With r2SCAN meta-GGA, we obtain for a (011)-oriented surface of Bi₂Ca₆Ru (No. 14) a work function of 2.9 eV. With r2SCAN meta-GGA, we obtain for a (0001)-oriented surface of AlI₂La₂ (No. 164) a work function of 4.4 eV. With r2SCAN+rVV10, we obtain for a (110)-oriented surface of As₂NbTa (No. 44) a work function of 4.2 eV. Calculations on the (221) surface of B2 CoGa (Pm-3m) with r2SCAN meta-GGA yield a work function of 4.6 eV. With r2SCAN meta-GGA, we obtain for the (110) surface of Zr5Zn4 (I4/mmm) a work function of 4.1 eV. With r2SCAN+rVV10, we obtain for the (103) surface of Sn2SbAs3 (I4/mmm) a work function of 4.6 eV. With r2SCAN meta-GGA, we obtain for a (0001)-oriented surface of Os₃Sc₂Si (No. 194) a work function of 3.2 eV. Calculations on a (110)-oriented surface of BIn₂La₆ (No. 225) with r2SCAN meta-GGA yield a work function of 2.7 eV.